short-circuited RuO2(101)/AlN(0001)/RuO2(101) capacitor with a wurtzite film and O-terminated electrodes, 8 cation planes thick, rutile RuO2 strained to fit the film, single domain, polarized from bottom to top, with one N moved from the film's outermost layer into the electrode at the bottom interface, one per 50 Å², neutral cell, planes counted from the interface that the polarization points away from; r2SCAN+rVV10 (remark: not checked against measurements; an electrode reconstructed; the vacancy moved or changed its form; the defect may be spread over several sites); average Bader charge of the cations in cation plane 7: 2.40 e; average Bader charge of the cations in cation plane 8: 2.38 e
PbTiO3 perovskite, (110) film at -2% biaxial strain, space group Pm, pseudocubic axes a ≤ b, single domain at 0 K and fixed strain; DFT (PBEsol) (remark: the same calculation in r2SCAN+rVV10 missed its lab check; the cell is polar, so this may be a frozen ferroelectric's response); average static permittivity ⟨ε_s⟩: 161; out-of-plane static dielectric constant: 69.4; total (electronic + ionic) dielectric constant along a: 152; static dielectric tensor component ε_bb: 40.8; zero-frequency relative permittivity for E ∥ c: 290
PZT 50/50 in R3m, #160, Ni-on-Zr substitution; HSE06 hybrid DFT (remark: this charge state isn't settled); r_min(Ni–O), charge state q = -3: 2.00 angstrom; off-centre displacement of the Ni atom at charge -3: 0.13 angstrom; r_min(Ni–O), charge state q = -4: 1.82 angstrom; off-centre displacement of the Ni atom at charge -4: 1.19 angstrom
a-InGaZnO (In:Ga:Zn = 3:1:2), Zn atom (neighbours O at 1.96, 1.96 and 1.97 Å; H at 1.62 Å; nearest metal Ga at 2.91 Å; 1.62 Å from the defect) at an O vacancy holding two H (charge 0; as two H on metals; the missing O was bonded to 1 In and 2 Zn; nearest metals Zn at 2.0 Å, In at 2.0 Å, Zn at 2.3 Å, In at 3.2 Å and Ga at 3.5 Å); HSE06 ΔSCF on r2SCAN geometries (remark: not checked against measurements; a learned potential made the glass); Zn 2p core-level binding energy shift relative to the Zn average in the defect-free film: -0.05 eV
the aqueous cleavage of the Si-N bond of Si(NH2)3-NH2 (a cluster model of silicon nitride) by OH⁻, 1 further explicit water, etchant at 1 mol/L, associative path; ωB97M-V/C-PCM//B3LYP-D4 (remark: this method missed its lab check; in ωB97M-V/SMD it lies below a neighboring minimum, so is no barrier from that side; with so few waters the separated reactants lie too high, so the etchant seems too reactive); relative Gibbs energy of TS2 (hydrogen transfer, 25 °C, separated reactants as zero): 26.5 kJ mol⁻¹
(2×1)-reconstructed Ge(100) surface with each dimer atom capped by a single H, etch step (*Ge)2(*GeH)Ge(OCH3) + HCl(g) → (*Ge)2GeCl(OCH3) + *GeH2 (HCl breaking the Ge-Ge dimer bond), computational cell spanning 1.28 nm² in the surface plane; HSE06-D3(BJ)//r2SCAN+rVV10 (remark: not checked against measurements); ΔE_rxn from isolated reactants to product: -0.67 eV
H3PO4 attack on a VO(OH)2-OVO(OH)2 cluster representing V2O5 with V–O bond rupture in aqueous medium, 3 additional explicit waters, etchant concentration 1 mol/L, via initial coordination of the entering group to the metal; ωB97M-V/C-PCM//B3LYP-D4 (remark: this method missed its lab check; includes the metal's uptake of water; the metal may hold too few waters; forms with a further bridge, which can be much lower, were left out); G(INT2) − G(separated reactants) at 25 °C (bond intact, new non-aqua ligand on the metal): 39.4 kJ mol⁻¹
amorphous In-Ga-O with In:Ga = 1:1, Ga atom (bonded to 4 O; 2.67 Å from the defect) at interstitial H (charge +1; as a hydroxyl; nearest metals Ga at 2.3 Å, Ga at 2.4 Å, Ga at 2.7 Å, Ga at 2.8 Å and In at 2.9 Å); r2SCAN meta-GGA (remark: not checked against measurements; a learned potential made the glass; without the cell's charged background, about 0.2 eV higher per unit of positive charge; with the core hole its sign may differ); initial-state Ga 1s core-level shift (CLS) from the mean Ga binding energy in the defect-free film: 0.19 eV; initial-state ΔBE(Ga 1s) vs. the same atom without the defect: 0.27 eV
AlAs in F-43m, recoiling As atom, bonded to 4 Al, 144-atom cell at 0 K, kicked about 3° off [111], 68° from pointing at a bonded neighbour, on a line that passes 2.1 Å from the Al atom 4.2 Å ahead, one trajectory after a recoil of 14.3 eV; r2SCAN molecular dynamics; E_kin of the PKA at 60.31 fs: 3.19 eV; E_kin of the PKA at 91.44 fs: 1.88 eV; E_kin of the PKA at 135.26 fs: 1.00 eV; E_kin of the PKA at 203.44 fs: 0.31 eV; E_kin of the PKA at 300.83 fs: 0.51 eV; E_kin of the PKA at 451.79 fs: 0.36 eV
bare Si(001)-2×1, band of the scissor of GeH2 bonded to two Ge (mixed with the scissor of GeH2 bonded to Ge; one mode per cell) at the reacting site after the step Ge2H6(g) → Ge2H5* + H* (at the two atoms of one dimer (bare Ge and bare Ge)), cell covering 2.4 square nanometres; DFT (PBEsol) (remark: not checked against measurements; the product may have lower forms; rough, from few k-points); integrated IR absorption intensity per cell, summed over both in-plane polarisations: 120 km/mol
amorphous In-Ga-O with In:Ga = 1:5, Ga atom (bonded to 4 O; 3.10 Å from the defect) at an O vacancy with one H 3.2 Å away (charge -1; as H on metal; the missing O was bonded to 3 Ga; the metals nearest to the vacant site are Ga at 1.6 Å, In at 1.8 Å, Ga at 2.1 Å, Ga at 3.1 Å and Ga at 3.4 Å); r2SCAN meta-GGA (remark: not checked against measurements; a learned potential made the glass; metals trap two of the electrons, and in HSE06 such forms are almost never as stable as charge +1; without the cell's charged background, about 0.2 eV higher per unit of positive charge; with the core hole its sign may differ); initial-state Ga 1s core-level shift (CLS) from the mean Ga binding energy in the defect-free film: 0.00 eV; initial-state ΔBE(Ga 1s) vs. the same atom without the defect: -0.58 eV
amorphous In2O3, In atom (neighbours O at 2.13, 2.13, 2.18, 2.26, 2.32 and 2.32 Å; nearest metal In at 3.17 Å; 3.32 Å from the defect) at an O vacancy (charge +2; the missing O was bonded to 4 In; nearest metals In at 2.1 Å, In at 2.3 Å, In at 2.6 Å, In at 2.7 Å and In at 3.3 Å); r2SCAN meta-GGA (remark: such values missed their lab check, which had only other elements; a learned potential made the glass); ¹¹⁵In nuclear quadrupole coupling constant (C_Q): 108 MHz; EFG asymmetry parameter η: 0.57
amorphous In-Zn-O with In:Zn = 5:1, O atom (bonded to 3 In; 3.17 Å from the defect) at an O vacancy (charge 0; the missing O was bonded to 3 In; nearest metals In at 1.6 Å, In at 1.7 Å, In at 2.0 Å and In at 3.8 Å); r2SCAN meta-GGA (remark: such values missed their lab check; a learned potential made the glass); ¹⁷O quadrupolar coupling constant C_Q: 3.60 MHz; EFG asymmetry parameter η: 0.09
atomic N adsorbed on Ru(0001) precovered with 1.3 hfac per nm², 1.59 nm² cell, hfac: hexafluoroacetylacetonate; rev-vdW-DF2 (remark: this method missed its lab check on clean surfaces; the clean surface's cell may differ in width); adsorption energy penalty vs. the clean surface (positive = weaker binding): -0.05 eV
antiferrodistortive STO, Pt-on-Ti substitution, charge +1, spin 1/2, about C1 symmetry, nucleus: O with 2 Ti at 1.88 to 2.04 Å and 2 Sr at 2.66 to 2.68 Å, 4.24 Å from the atom with the most spin; HSE06 hybrid DFT (remark: some of the distortion may be the host's own); a_iso(¹⁷O): -2.08 MHz; anisotropic ¹⁷O hyperfine coupling constant b (A∥ = a + 2b): -2.97 MHz; e²qQ/h for ¹⁷O: -1.11 MHz; EFG asymmetry parameter η: 0.21; Voronoi spin population of the atom: 0.017 electrons; p contribution to the site's PAW-sphere spin magnetisation: 0.015 electrons
Si–Ge bond cleavage in SiH2(GeH3)-GeH3 (a cluster model of SiGe) by OH⁻ in aqueous solution, +1 explicit H2O, [etchant] = 1 M, associative route; DLPNO-CCSD(T)/CBS//B3LYP-D4 plus ωB97M-V/SMD solvation (remark: this method missed its lab check; with so few waters the separated reactants lie too high, so the etchant seems too reactive); Gibbs free energy of the reactant complex relative to the separated reactants at 25 °C: 26.7 kJ mol⁻¹; G_rel of the 1st TS (forming Si–O bond, 25 °C, zero at separated reactants): 44.6 kJ mol⁻¹; free energy of intermediate 1 (adduct) at 25 °C with respect to the separated reactants: -8.5 kJ mol⁻¹; Gibbs free energy change ΔG on going from the separated reactants to the second TS (Si–Ge scission) at 25 °C: 14.6 kJ mol⁻¹; Gibbs free energy change at 25 °C from the separated reactants to the second intermediate, with the bond broken and a new group bonded to the central atom: -16.2 kJ mol⁻¹; G(TS3, H transfer) − G(isolated reactants) at 25 °C: -1.4 kJ mol⁻¹
Na-doped wurtzite ZnO with 8.33% cation substitution and compensating O vacancies on 4.17% of O sites, unstressed, one Zn44Na4O46 SQS, uniform polarity inversion across the flat-layer hexagonal state; DFT (PBEsol) (remark: not checked against measurements); polarization reversal barrier: 95.0 meV per formula unit; ΔE between final and initial polarization states, E_final − E_initial, with dopants kept on their original sites: -4.1 meV per formula unit; ½ΔP on switching, c-axis component: 79.2 μC/cm2
NbB2 in P6/mmm, Fe on Nb's site; r2SCAN meta-GGA (remark: not checked against measurements; the ideal crystal is unstable in this method); Fe impurity formation energy, referenced to bulk Fe and bulk Nb: 2.16 eV
monoclinic hafnia, Ba-on-Hf substitution adjacent to a S-on-O substitution, ground-state structure at each charge state q; HSE06 hybrid DFT (remark: its two charges lie on unlike sites or axes; not checked against measurements); (2+/0) thermodynamic transition level above the valence band edge: 2.32 eV; dε(+2/0)/dP, referenced to the VBM: -1 meV/GPa; pressure dependence of the (+2/0) level depth below E_C, d(E_C − E_T)/dP: 1 meV/GPa
Ir(111)-supported Zn2 cluster, unreacted with the surface; RPBE (remark: the same calculation in r2SCAN+rVV10 missed its lab check); relative energy of the upright or heaped isomer with respect to the flat-lying isomer: 0.74 eV
unsupported (101) nanosheet comprising 8 cationic layers of orthorhombic Pca21-ZrO2, P ∥ c, 5 H2O(ads) per face, 37 Å² cell; r2SCAN on r2SCAN+rVV10 geometries (remark: not checked against measurements; includes the effect of the field from its faces' net charge; it may have no barrier to the lower form; only metastable); surface excess energy per unit area relative to the parent crystal and gaseous H2O at 0 K, averaged over both sides: -0.638 J m⁻²; relative energy (references: bulk monoclinic P21/c and free H2O, 0 K): -134.5 meV per cation
transition state of the gas-phase ligand exchange Ru(acac)3 + BH3 → RuH(acac)2 + BH2OC(CH3)(CHC(CH3)(O)), doublet path, step 1 of 2; acac: acetylacetonate; ωB97X-D3(BJ); absolute value of the imaginary frequency: 185 cm^-1; Ru–B bond length (additional bond between the reactants): 2.77 angstrom; Mayer bond order of the additional Ru–B bond between the two reactants: 0.14; net Hirshfeld charge on the first reactant moiety: 0.33 e; fragment spin population of reactant 1: 0.93
interfacial As dangling bond (two Ga and one As back-bond) in Al2O3 on As-terminated GaAs(001), 1.2 Å into the GaAs from interface 1, the upper As-terminated (001) face of GaAs against Al2O3, total charge 0, reaction: among the atoms of As• + HCl, a step that breaks Cl-H and forms As-H; RPBE (remark: one path at one site in one model; not checked against measurements); energy of the initial state relative to the neutral passivated site alone and a free H atom: -1.19 eV; energy of the final state relative to the neutral passivated site alone and a free H atom: -2.70 eV
OH-terminated amorphous SiO2 (4.1 OH nm⁻²), etch step (*O)2SiF2 + ClF3(g) → (*O)SiF3 + *OClF2 (ClF3 breaking the Si-O back bond; once the site has reacted with 1 HF), fourfold-coordinated Si, initially 1.57/1.58 Å from its F neighbors and 1.60/1.61 Å from its O neighbors, 1.61 Å bond dissociates, 1.45 nm² simulation cell; HSE06-D3(BJ)//r2SCAN+rVV10 with a ωB97M-V cluster correction (remark: not checked against measurements; one patch of a glass that a learned potential made; one site of one small amorphous model; the surface is metastable, as it has a lower form); energy change on adsorption of the intact reactant (negative if bound): -0.43 eV; ΔE_rxn from isolated reactants to product: -0.50 eV
isolated Al atom on the clean (101) surface of anatase-phase TiO2; DFT (PBEsol) (remark: the same calculation in r2SCAN+rVV10 missed its lab check on metal adatoms; the adatom is metastable, as it's lower once it enters or rearranges the surface; it lies within the top layers, so is no ordinary adatom); atomic adsorption energy with respect to the isolated atom (negative means binding): -4.698 eV
reaction Ni(iPr-amd)2* → Ni(CH3CH(CH3)NC(CH3)NC(CH3)CH3)(iPr-amd)* + H* on Al/Ni-terminated NiAl(110) precovered with 12.2 Al per nm², 1.64 nm² cell, iPr-amd: N,N'-diisopropylacetamidinate; harmonic transition-state theory on rev-vdW-DF2 (remark: this method missed its lab check on clean surfaces' barriers; the surface itself rearranges; may be too fast, as any rise to the separated fragments isn't counted); log10 k_f(200 °C) in s⁻¹: 5.7; log10 k_f(300 °C) in s⁻¹: 7.0; log10 k_f(400 °C) in s⁻¹: 8.0; log10 of the reactive uptake coefficient per gas-surface collision at T = 300 °C: 0.0
surface step Ni(PF3)4(ads) → Ni(PF3)3(ads) + PF3(ads) on Ni/Si-terminated NiSi(111) with a preadsorbed N(CH3)2 coverage of 2.6 nm⁻², 1.54 nm² of surface per periodic cell; harmonic transition-state theory on RPBE//rev-vdW-DF2 (remark: no saddle was found on the path; may be too fast, as any rise to the separated fragments isn't counted; the reactant is unbound in this method, so this means little); log10 k_f(200 °C) in s⁻¹: -1.9; log10 k_f(300 °C) in s⁻¹: 1.0; log10 k_f(400 °C) in s⁻¹: 3.1
bare Re(0001), N atom (in C2H6N; bonded to 2 C, and to 2 Re of the surface) of the adsorbed product of the step SiMe3(NMe2) → SiMe3* + NMe2*, coverage 0.95 per nm²; RPBE ΔSCF on r2SCAN+rVV10 geometries (remark: not checked against measurements; the product may have lower forms); core-level N 1s binding-energy shift (relative to N bonded to 2 C and Si in gaseous SiMe3(NMe2), after adding the adsorbate-free surface's work function): -0.30 eV
β-Si3N4(0001) with 6.0 Si-H and 6.0 NH per nm², O atom (in OH; bonded to H, and to Si of the surface; donating an H bond to N) of reacted O3 (split into OH (with H from the slab, on Si), O (on Si) and O (on N)), adsorption density 0.67 nm⁻²; r2SCAN ΔSCF on r2SCAN+rVV10 geometries (remark: its lab check passed, but had no case like this; other products may be lower); binding energy E_b of the oxygen 1s level with respect to the vacuum level of the surface without adsorbates (calibrated to one measured line): 536.53 eV
Pca2₁ HfO2 with 6.25% Sc on cation sites, compensated by vacancies on 1.56% of O sites, (001) thin film, +2% epitaxial strain, one Hf30Sc2O63 SQS supercell, lowest unconstrained path found for ferroelectric switching of 32 f.u.; r2SCAN meta-GGA (remark: not checked against measurements; the path passes a structure below both polar states); polarization reversal barrier: 8.9 meV per formula unit
the reaction H2* → 2 H* on Rh(211) precovered with 2.2 (MeCp) per nm², 1.78 nm² cell; harmonic transition-state theory on optB88-vdW//rev-vdW-DF2 (remark: the same calculation in rev-vdW-DF2 missed its lab check on clean surfaces' barriers; any barrier to entering the layer is left out; no saddle, as the path falls straight to the products); decadic logarithm of the reactive sticking coefficient at 300 °C in the absence of blocking by the layer: -0.1
magnesium aluminate spinel, Au interstitial defect, each chemical potential set to the energy per atom of the pure element; HSE06 hybrid DFT (remark: a lower state may be missing; not checked against measurements); formation energy with the Fermi level at midgap: 7.74 eV; defect charge state q (E_F at midgap): 1 e; formation energy at the VBM for charge state +4: 0.67 eV; formation energy at the VBM for charge state +3: 1.27 eV; formation energy at the VBM for charge state +2: 2.53 eV; formation energy at the VBM for charge state +1: 4.15 eV